Computed values

| Crystal | Space group | Functional | Result |
|---|---|---|---|
| Ba2AsBr | R-3m | r2SCAN+rVV10 | minimum barium–arsenic bond distance d_min 3.24 angstrom; minimum barium–bromine bond distance d_min 3.50 angstrom |
| Y2AuSn | P21/m | r2SCAN | minimum gold–tin bond distance d_min 2.96 angstrom; minimum yttrium–gold bond distance d_min 3.02 angstrom |
| CsRb3Ag2P2 | Pm | r2SCAN+rVV10 | minimum silver–phosphorus bond distance d_min 2.44 angstrom; minimum rubidium–phosphorus bond distance d_min 3.46 angstrom; NN Rb–Rb separation 3.53 angstrom; minimum cesium–rubidium bond distance d_min 3.57 angstrom |
| Sr2Cu7 | R-3m | r2SCAN | NN Cu–Cu separation 2.48 angstrom; minimum strontium–copper bond distance d_min 3.07 angstrom |